crystal & case & theory & remark & result \\
\hline
the reaction Al(CH3)3* → Al(CH3)2* + CH3* on Ru(10-15) precovered with 2.4 Me-amd per nm² & 1.69 nm² cell, Me-amd: N,N'-dimethylacetamidinate & optB88-vdW//rev-vdW-DF2 & the same calculation in rev-vdW-DF2 missed its lab check on clean surfaces' barriers; the barrier may be far too high, as the path may not begin at the reactant's lowest pose; any barrier to entering the layer is left out & transition-state energy relative to the gas-phase reactant -1.34 eV \\
dissociation of adsorbed MoOCl$_{3}$ into adsorbed MoCl$_{3}$ and O on CO-precovered Mo(110) (10.7 CO per nm²) & 1.12 nm² cell & rev-vdW-DF2 & this method missed its lab check on clean surfaces' barriers; the saddle has no imaginary mode on a rigid slab; an earlier saddle may be higher & transition-state energy relative to the gas-phase reactant -1.04 eV; ΔE$_{TS}$ relative to the clean surface (gas-phase reference for both) 3.75 eV \\